First-principles data

[HISS] monoclinic HfO2, C(O), 4-coordinate O site, mean O–Hf bond length 2.20 Å, spin-only moments 0 μB (charge 0) and 1 μB (charge -1) (remark: one charge is never the lowest (negative U); a lower electronic state was found; other motions may carry the capture; the carrier changes its orbital on the way; one vibration describes it poorly; the host also self-traps holes; from an extrapolated curve; such barriers missed their lab check, and real ones can be far lower): Marcus-theory energy barrier to hole capture, initial charge -1 = 0.02 eV
[ωB97X-D3(BJ)] gaseous Pd(PMe3)⁺, doublet, cation of: (trimethylphosphine)palladium: zero-point vibrational energy = 3.142 eV